Computed values

Crystal	Symmetry	System	Functional	Remark	Surface formation energy [J/m^2]
Li2BaSnSe4	I-42m	(110) surface	DFT-r2SCAN	-	0.45
MoO3	No. 9	(11-1) surface	DFT-r2SCAN	-	0.36
Fe3Al2Si4	Cmcm	(114) surface, no spin	DFT-r2SCAN	-	2.01
Sn2Cd2SbAs3	No. 5	(100) surface	r2SCAN+rVV10	-	0.66
W9C4	R32	(01-11) surface	DFT-r2SCAN	-	2.95
GaAlN2	Pna21	(100) surface	r2SCAN+rVV10	-	2.35
Sn3Y5	No. 193	(0001) surface	DFT-r2SCAN	-	1.04
Ti2GaAl	P4/mmm	(102) surface	DFT-r2SCAN	-	1.79
SnLa2O	No. 15	(010) surface	DFT-r2SCAN	-	0.57
Ca3YSc8O16	Pm	(10-1) surface	DFT-r2SCAN	-	1.38
AgLi2SbS4	No. 121	(211) surface	DFT-r2SCAN	may be polar	0.47
Ir2RuTi2GeSi	No. 9	(11-2) surface	DFT-r2SCAN	may be polar	2.35